Simulation summary

BaSr2OsO6(O2) (P2/m) by r²SCAN shifted to the HSE06 gap => calculated offset of the absorption onset above the band gap 0.07 eV, direct absorption onset at α = 10 μm⁻¹ 1.57 eV, direct-transition absorption coefficient α(589 nm) 10 per μm, ideal PCE at 0.5 μm absorber thickness (direct transitions only) 30.2 %
Sc4Pt2AgAu (R-3m) by r2SCAN meta-GGA => nearest-neighbour bond length d(Sc–Pt) 2.83 Å, nearest-neighbour bond length d(Sc–Au) 2.88 Å, nearest-neighbour bond length d(Sc–Ag) 2.89 Å